- SnGeSSe (Pmc21), sheet, 3 layers: GLLB-SC electron band mass 0.53 mₑ
- PbSnO2Cl2 (Pc), sheet, 1 layer: optB88-vdW electron affinity (EA) 5.07 eV